MgAl₂ZrO₆ in P4/mmm by r2SCAN => calculated Eg 2.36 eV
SrGaSnH in P3m1, same cell size and shape as SrGaGeH by PBE (remark: without LO-TO splitting) => highest-frequency Γ mode without LO–TO splitting 1202 cm⁻¹
ZnPtF₆ in R3̄, -1% axial strain in the [112̄0] direction by WC => calculated Eg 2.09 eV
K4SnP2 in R-3m by PBEsol+D3 (remark: doubtful: it includes the strain energy of another functional's geometry) => formation energy from the elements -0.16 eV atom⁻¹
SnZnSe2 in R-3m by PBEsol => volume 22.1 A^3/atom
SrPbZr₂O₆ in I4̄2m, -1.5% isotropic strain within the (001) plane by PBEsol (remark: without LO-TO splitting) => highest-frequency Γ mode without LO–TO splitting 800 cm⁻¹
Pb₃Ta₂O₈ in C2 by r2SCAN => volume 15.3 A^3/atom
Ni2PAs in Amm2, Amm2 order with 50% unlike pairs by PBE => volume 13.7 A^3/atom
magnesium metastannate in R32 by HSE06@PBE => calculated Eg 3.95 eV [lab value: MgSnO3 (phase not stated): optical gap 3.38 eV (film, direct allowed, spray-deposited from 1:1 Mg:Sn solution, annealed at 500 C, Tauc plot)]
Ti₂Ga₆C in Fm3̄m by PET-OMat-S (machine-learned potential) => formation energy from the elements 0.26 eV atom⁻¹
ilmenite-type MgMnO₃ by PBE (remark: not the ground state) => volume 9.9 A^3/atom
Li₂PbHfSe₄ in Pmm2, at 1 gigapascals by WC (remark: doubtful) => reciprocal of the direction-averaged inverse hole effective mass 0.396 m_0
MgGe2HfO5 in P3m1 by PBE (remark: doubtful: it includes the strain energy of another functional's geometry) => formation energy from the elements -1.93 eV atom⁻¹
Ta₂Mo₂Co₁₁Ni in Amm2 by MACE-MPA-0 (machine-learned potential) => lowest Γ-point phonon frequency excluding acoustic modes (imaginary reported as negative) 86.62 cm⁻¹
ordered Sn₀.₅Ge₀.₅ in Imm2, +2.4% isotropic strain within the (100) plane by PBEsol => volume 29.4 A^3/atom
tungsten disulphide, isolated sheet, +3% in-plane biaxial strain by PET-OMat-S+D3(BJ) (machine-learned potential) => strain energy 26.27 meV/atom, average in-plane stress (tensile positive) 4.655 N/m
orthorhombic zinc silicon nitride by PBEsol => volume 10.3 A^3/atom
TiSb in P63/mmc, started as wurtzite by SCAN => calculated Eg 0.00 eV
MoReS₄ in P6̄m2 by r2SCAN => total magnetic moment per atom 0.15 μ_B/atom
Fe2CoPt3Ni2 in Pmm2, +4.5% shear strain between [001] and [010] by EAM (force field) => strain energy 6.750 meV/atom, shear stress 3.954 GPa
GeBrI, isolated sheet, +0.5% in-plane biaxial strain by PBEsol => calculated Eg 2.19 eV
Sr₆Ru₂ZnO₁₂ in C2/m, under biaxial strain of +2.25% in the (001) plane, other dimensions fixed by PBE => strain energy 9.900 meV/atom, mean in-plane normal stress in the tension-positive convention 4.973 GPa
PtSe2, sheet, on the lattice of HfSe2 by HSE06@PBE => electron affinity χ 4.29 eV
KScHf2O6 in Pmm2 by LAK => CBM effective mass 0.91 m_0
PdPtGeSi in Pm, -1% isotropic strain within the (001) plane by PBEsol => longest Pt–neighbour distance in the first coordination sphere 2.935 Å, lattice strain perpendicular to the (001) planes 1.072 %
TlBr in Pm-3m, on the lattice of TlCl by PBEsol (remark: doubtful) => static relative permittivity 24.9 [lab value: unstrained TlBr (BCC, Pm-3m): static permittivity 29.8 (300 K)]
hexagonal lanthanum(III) oxide, -2.4% isotropic strain within the (0001) plane by PBEsol => lattice strain perpendicular to the (0001) planes 3.106 %
TaWO₄ in Cmmm by LAK (remark: doubtful: it includes the strain energy of another functional's geometry) => formation energy from the elements -2.43 eV atom⁻¹
Mn₃RuSn₄ in R3, at 4 gigapascals by PBE => DOS within ~0.2 eV of EF 0.507 states/eV per atom, maximum atom-resolved spin moment 2.623 μ_B
BaSnS2 in R-3m by PBE => reciprocal of the direction-averaged inverse hole effective mass 0.578 m_0, G_VRH 25.29 GPa, E_VRH 64.47 GPa, second-order elastic constant C11 77.72 GPa, second-order elastic constant C12 26.63 GPa
ordered PdGe₀.₅Si₀.₅ in P2₁/m by PET-OMat-S (machine-learned potential) => volume 15.9 A^3/atom
MoP in P-6m2, -3% biaxial strain in the (10-10) plane, other dimensions held by PBE => DOS within ~0.2 eV of EF 0.384 states/eV per atom, average Fermi velocity 6.295 10⁵ m/s, strain energy 50.63 meV/atom, mean in-plane normal stress in the tension-positive convention -19.58 GPa